DFT results

r2SCAN with HSE06 band edges predicts that a native Bi interstitial in Bi2Si3O9 (No. 176) (in the growth regime where the defect forms most readily) (remark: further charges may be stable) has a defect formation energy at the valence band maximum (q = -3) of 19.17 eV.